{"compound": "aminated monoclinic HfO2(001), with 3.8 bridging NH2 and 3.8 bridging OH per nm², then modified (added HF: 0.9 per nm²)", "system": "recoil ejection of Hf(NH3) from the surface, outward-normal kick to Hf(NH3) (5× Hf-O, 1× Hf-F surface bonds, Hf at −2.72 Å relative to the highest atom), 1.06 nm² cell area, 0 K, one trajectory, 19.27 eV recoil, fragment comprising the kicked atoms and ligands that remained bound to them, less any that dissociated", "method": "r2SCAN molecular dynamics", "remark": "may be off, as the trajectory didn't conserve energy well", "elevation gain of the departing fragment at 412.73 fs [Å]": 6.50, "elevation gain of the departing fragment at 442.15 fs [Å]": 7.21}